DFT results

1. alpha-TiCl3 in R-3: PBE+D3(BJ) heat of formation -1.72 eV/atom; vs observed: formation enthalpy = -714.2 kJ/mol (D0_5, 298 K)
2. triclinic SiGe in P1, indium substituting for silicon (site 5 of 5), 1 out of 15: MS2 (remark: doubtful: it includes the strain energy of another functional's geometry) substitutional energy 0.95 eV
3. Ru2CoSn in Fm-3m, neutral Sn-on-Co antisite, 32-atom cell, from the pure elements: DFT (PBEsol) formation enthalpy -0.83 eV
4. trigonal HfNbCN in P3m1: DFT (PBEsol) electronic DOS in a window of about ±0.4 eV centered on the Fermi energy 0.198 states/eV per atom
5. orthorhombic MgAg2 in Immm, (0 0 1) face, 17.7 Å thin film: r2SCAN meta-GGA electronic DOS in a window of about ±0.2 eV centered on the Fermi energy 0.292 states/eV per atom
6. 1T-HfS2 in P-3m1, sheet, 1-layer slab: SevenNet-0+D3(BJ) (machine-learned potential) cleaving energy 0.42 J m-2
7. WSiGe in Pmmn: DFT-LDA electronic DOS in a window of about ±0.4 eV centered on the Fermi energy 0.220 states/eV per atom
8. W2NiCuAl4 in P4/mmm: MACE-MPA-0 (machine-learned potential) C11 202.8 GPa, C12 207.0 GPa, C13 131.8 GPa, C33 292.7 GPa, C44 68.81 GPa